DFT results

Task: estimate the DFT (PBEsol) result for PtLa in Cmcm.
Answer: Allen–Dynes logarithmic average frequency 8.6 meV, intrinsic London penetration depth 43 nm, superconducting coherence length in the clean limit 4181 nm and product λ⟨ω²⟩ of EPC constant and mean square phonon frequency 41 meV²

Task: estimate the DFT (PBEsol) result for rock-salt zirconium monophosphide.
Answer: Allen–Dynes logarithmic average frequency 17.9 meV, intrinsic London penetration depth 38 nm, superconducting coherence length in the clean limit 176 nm, relative spread of the superconducting gap Δ$_{k}$ across the Fermi surface 62 % and product λ⟨ω²⟩ of EPC constant and mean square phonon frequency 324 meV²

Q: What does r2SCAN meta-GGA give for Pt4Zn3Ge5 in P-43m?
A: The Allen–Dynes logarithmic average frequency is 7.5 meV, the intrinsic London penetration depth calculated with r²SCAN is 49 nm, the ξ$_{0}$ (clean limit, r2SCAN) is 155 nm, the superconducting gap variation over the Fermi surface (r2SCAN) is 23 % and the λ⟨ω²⟩ (r2SCAN) is 124 meV².

Q: What does DFT (PBEsol) give for Heusler InHfAu$_{2}$?
A: The Allen–Dynes logarithmic average frequency is 6.8 meV, the intrinsic London penetration depth is 42 nm, the superconducting coherence length in the clean limit is 3137 nm and the product λ⟨ω²⟩ of EPC constant and mean square phonon frequency is 33 meV².

Task: estimate the DFT (PBEsol) result for low-temperature Ir$_{2}$LaSi$_{2}$.
Answer: Allen–Dynes logarithmic average frequency 19.8 meV, intrinsic London penetration depth 57 nm, superconducting coherence length in the clean limit 4078 nm and product λ⟨ω²⟩ of EPC constant and mean square phonon frequency 256 meV²

Task: estimate the DFT (PBEsol) result for HgMoTi$_{2}$ in Fm$\bar{3}$m.
Answer: Allen–Dynes logarithmic average frequency 17.4 meV, intrinsic London penetration depth 53 nm, superconducting coherence length in the clean limit 3732 nm, product λ⟨ω²⟩ of EPC constant and mean square phonon frequency 166 meV² and clean-limit depairing current density 1 MA/cm²

Task: estimate the DFT (PBEsol) result for ZrScN in R3m.
Answer: Allen–Dynes logarithmic average frequency 29.0 meV and product λ⟨ω²⟩ of EPC constant and mean square phonon frequency 381 meV²